First-principles data

We ran HSE06 at r2SCAN's lattice on Sc on Hf's site next to Si on Hf's site in HfO2 in Pca21 (charge -2, C1 symmetry, local vibrational mode: the only one, mainly a stretch of O-Si) (remark: its lab check passed, but had no case like this; may lie within the host's longitudinal optical band) and found that its harmonic frequency is 840 1/cm.

When a nearest-neighbor O_i–P_Ge pair in α-germanium (at the measured lattice, charge +1, Cs symmetry, local vibrational mode: the 2nd highest of 4) is calculated with r2SCAN meta-GGA, the harmonic frequency is 445 1/cm, the harmonic vibrational frequency (64-site supercell, single k-point) is 442 1/cm and the harmonic LVM frequency with the defect's ¹⁶O replaced by ¹⁸O is 436 1/cm.